formula & space group & case & theory & remark & result \\
\hline
bare monoclinic HfO2(-111) & - & C atom (bonded to 3 H and N; C-N 1.45 Å; one of 9 alike) of intact adsorbed Ta(NMe2)5, coverage 0.76 per nm² & r2SCAN on r2SCAN+rVV10 geometries & partly dissociated, with a bond stretched by over 18% & net Bader charge of the carbon atom in the ground state 0.40 e; Bader charge of C with the core hole (hole charge included) -0.76 e; adsorbate Bader electron gain in the core-hole state (overstates charge transfer) 0.19; difference between the highest and lowest initial-state C 1s shifts of like atoms 0.64 eV \\
gaseous Mo(vtms)(CO)4⁺ & - & doublet, cation of: tetracarbonyl(vinyltrimethylsilane)molybdenum & ωB97X-D3(BJ) & a structure keeps a stray imaginary mode & ZPE correction 5.268 eV \\
clean P-terminated Si(001)-(2×1) & - & neutral Pb atom on Si's site, 2.36 nm² simulation cell & rev-vdW-DF2//r2SCAN+rVV10 & r2SCAN+rVV10 missed its lab check & segregation energy from the ninth to the second atomic layer, negative if favourable -0.76 eV; segregation energy from the ninth to the third atomic layer (between the dimer rows), negative if favourable -0.58 eV; ΔE$_{seg}$ (L9 → L4, trough site between dimer rows), <0 favourable -0.41 eV; ΔE(9→4) under a dimer row, negative when favorable 0.30 eV; segregation energy to the 6th atomic layer from the 9th (negative = energetically favored) -0.02 eV \\
the reaction HCOOH* → COOH* + H* on Mo(110) precovered with 1.8 CH2CHCHCH2 per nm² & - & 1.12 nm² cell & harmonic transition-state theory on optB88-vdW//rev-vdW-DF2 & the same calculation in rev-vdW-DF2 missed its lab check on clean surfaces' barriers; the layer has a lower arrangement that the search missed; the barrier may be too high, as the path starts above the reactants' lowest state; any barrier to entering the layer is left out & common logarithm of the reaction probability per surface collision from the gas phase at 300 °C, layer blocking not included 0.0 \\
cyclo[C(O)CCHCHCCCH$_2$CH$_2$]* → CHCHCC(O)CH$_2$CH$_2$CC* on Ir(100) & - & - & RPBE//rev-vdW-DF2 & not checked against measurements & ΔE of reaction with adsorbates at infinite separation -0.67 eV \\
the reaction Ni(CH2CHCH2)2* → Ni(CH2CHCH2)(CH2CHCH)* + H* on Ni-terminated δ-Ni2Si(100) (axes b < a < c) precovered with 2.9 N(CH3)2 per nm² & - & 1.05 nm² cell & RPBE//rev-vdW-DF2 & the layer rearranges into a higher form than its reference, and a lower one may exist; an adsorbed state may be short-lived; the reactant is unbound in this method, so this means little & intrinsic activation energy of the surface step, from the adsorbed reactant 0.93 eV \\
a-Si$_3$N$_4$ with NH$_2$ and NH surface densities of 4.3 and 4.3 nm⁻² & - & band of the Si-N stretch of NH bonded to Hf and two Si (one mode per cell) at the reacting site after the step N-H* + Hf(NMe2)4 → N-Hf(NMe2)3* + HNMe2, slab model with a cell area of 1.2 nm² & r2SCAN+rVV10 & such values missed their lab check in r2SCAN+rVV10; one small patch, and a learned potential made the glass; the product may have lower forms & ω$_{harm}$ 788 cm^-1; harmonic wavenumber with deuterium substituted for hydrogen 769 cm^-1 \\
wurtzite GaN & P63mc & Sn on Ga's site next to interstitial F, charge +1, spin 1/2, about C1 symmetry, nucleus: Ga with 4 N at 1.89 to 1.95 Å, 1.89 Å from the atom with the most spin & r2SCAN on HSE06 geometries & the isotropic part lacks core polarization; in a test radical the isotropic part was over 25% off the all-electron value & ⁶⁹Ga isotropic hyperfine coupling -109 MHz; dipolar hyperfine coupling T(⁶⁹Ga) (A∥ = A$_{iso}$ + 2T) 1.65 MHz \\
slab model of the monoclinic ZrO$_2$ ($\bar{1}$11) surface (P21/c, free-standing, 6 cation layers) & - & with 2 H2O taken up on each face, doped with 2 N for O and 1 O vacancy per 44 Å² cell, dopants in the second cation layer & r2SCAN on r2SCAN+rVV10 geometries & not checked against measurements & nitrogen incorporation energy with uptake of NH$_3$ and release of H$_2$O 3.150 eV per N \\
fourth transition state in the aqueous cleavage of the Si-H bond of SiF3-H by NH2O⁻ & - & 3 further explicit waters, etchant at 1 mol/L, associative path; at this point: Si-H breaks and H transfer & B3LYP-D4/C-PCM & - & length of the Si–H bond to the leaving group 1.761 Å; modulus of the imaginary frequency ω$_i$ 795 cm^-1 \\
hexagonal lanthanum sesquioxide & #164 & Si$_\text{La}$–N$_\text{O}$, charge +3, at a 4-fold site of O, C1 symmetry, local vibrational mode: the 2nd highest of 5 & r2SCAN & its lab check passed, but had no case like this & change in harmonic wavenumber when the defect's silicon-28 atom is replaced by silicon-30 -14.6 cm^-1 \\
β-ZrF4(100) with one added ZrF4 unit & - & ligand transfer F* + Zn(C2H5)2 → C2H5* + ZnF(C2H5), which hands C2H5 to the added Zr atom (originally bonded to 6 F), 1.54 nm² cell & ωB97M-V//r2SCAN+rVV10 & r2SCAN+rVV10 missed its lab check on barriers; a lower path may exist & activation barrier relative to the adsorbed state 0.16 eV; energy of the TS referenced to the separated reactants -0.55 eV; backward barrier from the adsorbed product state 0.17 eV \\
Ga on the Si site near the a-SiO$_2$/a-InGaZnO$_4$ heterointerface (interface model 2) & - & within a-SiO$_2$, 0.6 Å beyond interface 1, first shell of 4 O & HSE06 & one site in one model; shallow levels aren't counted & stable charge state at the VBM of amorphous InGaZnO$_4$ 0.00 e; equilibrium defect charge in the n-type limit, E$_F$ = E$_C$ of amorphous InGaZnO$_4$ -1 e \\
h-boron nitride & - & N$_\text{B}$–Be$_\text{B}$, defect charge +1, Cs point symmetry, lattice constants taken from experiment & r2SCAN & - & d$_{min}$(N–N) at the defect 1.296 Å; mean separation of the defect's beryllium atom from 2 neighbouring nitrogen atoms 1.521 Å; net spin magnetic moment 0 μ_B \\
clean 4H-SiC(11$\bar{2}$0) surface & - & surface Si atom (bonded to 3 C, and to C of the adsorbate; 0.1 Å below the adsorbate-free surface's top heavy atom) beside intact adsorbed acetylacetone (enol), areal coverage of 0.93 per square nanometer & r2SCAN ΔSCF on r2SCAN+rVV10 geometries & at best metastable, as a reacted form is lower & BE(Si 2p3/2) relative to E$_{vac}$ of the surface prior to adsorption (single-line experimental calibration) 105.15 eV; Si 2p3/2 chemical shift referenced to the substrate's own Si 2p3/2 line -0.39 eV; Si 2p3/2 CLS in the initial-state approximation, relative to the substrate peak -0.52 eV; final-state relaxation term in BE(Si 2p3/2) − BE(substrate Si 2p3/2) 0.13 eV \\
bare rutile SnO2(110) & - & ordered monolayer of the thiol C6H6S (R-SH → RS* + H*, R = phenyl, H* on a surface anion), 3.11 molecules per nm², 2 per cell & rev-vdW-DF2 & this kind of calculation missed its lab check; sensitive to the slab's thickness; such changes were mostly too negative & coating-induced vacuum level shift without band bending -1.32 eV \\
cubic columbium & #229 & suspended (110)-oriented film, 0.7 nm in thickness,, slab of 3 atomic layers, ordered F adlayer (6.4 atoms/nm²) on the top surface & PBEsol on rescaled r2SCAN geometries & - & density of states at the Fermi energy per conductor atom 1.13 states/(eV atom) \\
second transition state in the aqueous cleavage of the Si-Ge bond of SiH2(OH)-GeH3 (a cluster model of SiGe) by F⁻ with NH4⁺ & - & 3 further explicit waters, etchant at 1 mol/L, its parts already together, associative path; at this point: Si-Ge breaks & ωB97M-V/SMD//B3LYP-D4 & - & Wiberg index of the scissile Si–Ge bond to the leaving group 0.22; IAO charge on the central Si atom 1.37 e; leaving-germanium IAO charge -0.34 e \\
cubic BN (F-43m) with a 1.56% Ge fraction on the N sublattice (1.3×10²¹ cm⁻³) & - & neutral impurities periodically arranged on sites of 3m symmetry, undoped crystal's r2SCAN cell dimensions, no spin-orbit interaction & LAK on r2SCAN geometries & not checked against measurements; another form is close in energy, and other methods may prefer it & v/v$_0$ of the valence band, unfolded, at the energy one hole per dopant would reach 0.84; Bloch spectral weight retained by the unfolded valence band at the level corresponding to one hole per dopant 83 %; Ge contribution to the valence band at the one-hole-per-dopant level 1.1 %; replaced-atom fraction of the undoped host valence band at the level that one hole per dopant would reach 1.3 % \\
bare Ge(100) in the p(2×2) buckled-dimer reconstruction & - & C atom (in C4H10AlO; bonded to H, O and 2 C) of the adsorbed product of the step AlMe2(OiPr) → AlMe(OiPr)* + Me*, areal coverage of 0.78 per square nanometer & r2SCAN on r2SCAN+rVV10 geometries & the product may have lower forms & net Bader charge of the carbon atom in the ground state 0.45 e \\
amorphous Ga-Zn mixed oxide with a molar Ga-to-Zn ratio of 5:1 & - & O atom (bonded to 2 Ga and 1 Zn; 3.10 Å from the defect) at an O vacancy (charge 0; the missing O was bonded to 3 Ga; nearest metals Ga at 1.5 Å, Ga at 1.6 Å, Ga at 2.8 Å, Ga at 3.1 Å and Ga at 3.7 Å) & HSE06 on r2SCAN geometries & such values missed their lab check; a learned potential made the glass & C_Q(¹⁷O) 4.62 MHz \\
interstitial V in amorphous Hf$_{41}$Si$_{11}$N$_{48}$ & - & optimized from starting points in the largest free-volume pockets, avg. over sites & PBEsol on r2SCAN geometries & the same calculation in r2SCAN missed its lab check; a learned potential made the glass; single hops understate the barrier to diffusion & migration barrier of the lowest-energy single hop, relative to its starting site 1.23 eV; E$_{sol}$ at the saddle point of the easiest hop, referenced to bulk V 1.60 eV \\
C vacancy near the SiO$_2$/4H-SiC(1$\bar{1}$00) interface & - & at a depth of 2.0 Å in the 4H-SiC from interface 1, site bound to 4 Si & HSE06 & one site in one model; shallow levels aren't counted; the defect moves or rebonds away from this site; includes a wider rearrangement of the stack & q(E$_F$ = E$_{VBM}$), 4H-SiC 2 e; stable charge q for a Fermi energy at the 4H-SiC conduction-band edge -2 e \\
isolated W atom adsorbed at the B-type ledge of Cu(111) (triangular microfacet geometry) & - & - & r2SCAN+rVV10 & this method missed its lab check on barriers; the adatom is metastable, as it's lower once it enters or rearranges the surface; functionals disagree on its spin & hop barrier on the terrace at the top of the step 0.010 eV; E$_d$ for hopping along the lower side of the step edge 0.276 eV; downhill hopping barrier across the step, from the upper edge 0.723 eV; ES barrier for descent by hopping, E$_{saddle}$(step) − E$_{saddle}$(terrace) 0.695 eV; descent saddle-point energy for the exchange mechanism, relative to the upper-edge adsorption site 0.012 eV; ES barrier for descent by exchange, E$_{saddle}$(step) − E$_{saddle}$(terrace) -0.017 eV \\
tetragonal niobium trialuminide & #139 & D0₂₂, ideal shear in the (110)[1$\bar{1}$0] system, relaxed (other stresses zero) & RPBE & the same calculation in r2SCAN missed its lab check; in r2SCAN an instability sets in before the peak & ideal shear strength (first maximum of the true stress) 10.8 GPa \\
clean Co(0001) surface & - & S atom (bonded to 3 O and C) of intact adsorbed MeSO3H, areal coverage of 1.19 per square nanometer & PBEsol ΔSCF on r2SCAN+rVV10 geometries & not checked against measurements; at best metastable, as a reacted form is lower & core-level S 2p3/2 binding-energy shift (relative to S bonded to 3 O and C in gaseous MeSO3H, after adding the adsorbate-free surface's work function) -1.34 eV \\
thermal ALD of CuAl2 on Al-terminated θ-CuAl2(001) from [Cu(iPr-amd)]2, then Al(CH3CH(CH2)CH3)3 & - & doses: 10 Pa for 2 s then 100 Pa for 10 s, with 5 s purges, iPr-amd: N,N'-diisopropylacetamidinate & a mean-field microkinetic model on optB88-vdW//rev-vdW-DF2 (worse than guessing on published processes) & this model missed its lab check; the precursor already loosens a ligand as it lands; the model has no sink for the precursor's carbon, so any that stays limits growth; saturation is unsure, as dense layers rebuild the surface; the cycles deposit an excess of the co-reactant's metal, with solid AlN favoured; the co-reactant alone keeps depositing its own metal; not yet steady & net Al GPC at 300 °C 13000 atoms/nm²; net Cu GPC at 300 °C 0.043 atoms/nm²; net Al GPC at 400 °C 400 atoms/nm²; net Cu GPC at 400 °C 0.00 atoms/nm² \\
amorphous In-Zn mixed oxide with a molar In-to-Zn ratio of 1:2 & - & O atom (bonded to 3 In and 2 Zn; to 2 In and 2 Zn without the defect; 3.18 Å from the defect) at an O vacancy holding one H (charge +1; as H on metal; the missing O was bonded to 3 In and 2 Zn; nearest metals Zn at 1.9 Å, In at 2.1 Å, In at 2.5 Å, In at 2.7 Å and Zn at 2.7 Å) & HSE06 on r2SCAN geometries & such values missed their lab check; a learned potential made the glass & C_Q(¹⁷O) 3.97 MHz \\
amorphous In-Ga mixed oxide with a molar In-to-Ga ratio of 1:2 & - & O atom (bonded to 3 Ga; to 1 In and 2 Ga without the defect; 1.74 Å from the defect) at interstitial H (charge -1; as a hydroxyl; nearest metals Ga at 2.4 Å, In at 2.7 Å, Ga at 2.8 Å, Ga at 3.1 Å and Ga at 3.2 Å) & LAK on r2SCAN geometries & such values missed their lab check; a learned potential made the glass; metals trap two of the electrons, and in HSE06 such forms are almost never as stable as charge +1; includes a lasting rearrangement of the glass & C_Q(¹⁷O) 3.99 MHz \\
the gas-phase protolysis MoBr4 + H2O2 → Mo(OOH)Br3 + HBr & - & - & PW6B95-D3(BJ)//ωB97X-D3(BJ) & the same calculation in ωB97M-V missed its lab check on activation energies & activation enthalpy ΔH‡ at 298 K for the triplet pathway from isolated reactants 16.0 kJ/mol \\
amorphous Ga-Zn oxide (Ga:Zn = 1:2) & - & Ga atom (neighbours O at 1.83, 1.87, 1.89 and 1.93 Å; nearest metal Zn at 2.76 Å), defect-free, quenched sample 7 & r2SCAN ΔSCF & not checked against measurements; a learned potential made the glass & XPS chemical shift ΔE$_b$ of the Ga 2p level relative to its mean in the defect-free film 0.39 eV \\
reaction Ru(CH2CHCHCH2)(PhEt)* → Ru(cyclo[C(CHCH3)CHCHCHCHCH])(CH2CHCHCH2)* + H* on Ru(10-11) & - & PhEt: ethylbenzene & harmonic transition-state theory on optB88-vdW//rev-vdW-DF2 & the same calculation in rev-vdW-DF2 missed its lab check on barriers; a bond is so stretched that an adsorbate may be little more than its pieces & log₁₀(k_−1/s⁻¹), reverse step, per site with θ = 1 for each reacting adsorbate, T = 300 °C 2.2 \\